Computed values

formula; space group; system; functional; remark; isotropic ¹³C hyperfine coupling constant [MHz]; dipolar part of the ¹³C hyperfine interaction, (A∥ − A_iso)/2 [MHz]
4H-SiC; P63mc; C on Si's site next to Si on C's site, 4H polytype, charge +1, spin 1/2, on the hexagonal site of C and the quasi-cubic site of Si, about Cs symmetry, nucleus: C with 4 Si at 1.85 to 1.90 Å, 3.2 Å from the atom with the most spin, mean of 2 alike; r²SCAN on HSE06 geometries; in a test radical the isotropic part was over 25% off the all-electron value; 6.43; 3.21